Simulation summary

- Fe3ScC in Pm-3m, on the lattice of Fe3AlC: r²SCAN (remark: doubtful) single-crystal elastic constant C11 -18.08 GPa, single-crystal elastic constant C12 -69.07 GPa, single-crystal elastic constant C44 -41.08 GPa
- Sb2Te3, two-dimensional structure, uniaxial Δa/a0 = +1.6%, with a the shortest lattice vector: PET-OMat-S (machine-learned potential) (remark: without LO-TO splitting) top zone-centre optical mode 166 cm⁻¹
- zinc-blende AgBr: PBE length of lattice vector a 6.309 angstrom, density ρ 4.966 g/cm³, avg. NN distance rNN 2.732 angstrom, minimum first-shell distance around Br 2.732 angstrom, longest Br bond length in the first coordination shell 2.732 angstrom [lab value: AgBr (face centered cubic, Fm-3m): density = 6.47 g/cm³]
- CuIrAl in Pmmm, #47: PBEsol frequency of the lowest Γ-point optical mode (negative values denote imaginary frequencies) 88.50 cm⁻¹
- Sr2AsH in P4/mmm, -3% biaxial strain in the (001) plane: LDA energy relative to the unstrained structure 17.20 meV/atom, mean biaxial stress (tension positive) -3.892 GPa
- MnFePd3Ni3 in P-4m2, #115, (001) in-plane biaxial strain of +0.5%: PBEsol volume 12.6 Å^3/atom
- K3Re2OBr10 in I4/mmm: MACE-MPA-0 (machine-learned potential) volume 33.4 Å^3/atom
- CrAlB3 in Cm, #8: SCAN (remark: doubtful) average DOS within approximately ±0.2 eV of the Fermi level 0.140 states/eV per atom
- CaPbSn2O6 in P4/mmm, #123, pressurized to 15 GPa: PBEsol (V − V0)/V0 -7.405 %
- Li2VF6 in P4_2/mnm, #136: PBE+U formation energy -3.17 eV/atom
- SrH4O3 in Pmc2_1, #26, (100) in-plane biaxial strain of +0.8%: optB88-vdW energy relative to the unstrained structure 0.320 meV/atom, mean biaxial stress (tension positive) 0.683 GPa
- Au4InSb in F-43m, #216: MACE-MPA-0 (machine-learned potential) frequency of the lowest Γ-point optical mode (negative values denote imaginary frequencies) -40.53 cm⁻¹